Simulation summary

Compound  Space group  Method  Remark  Energy relative to the composition-weighted average of Hf₃Ru₃Ge₂Si and Zr₃Ru₃Ge₂Si in their P6̄2m forms [meV per atom]
Hf2ZrRu3Ge2Si  Amm2  r2SCAN  doubtful: the cell and its end members may not have kept one structure  0.210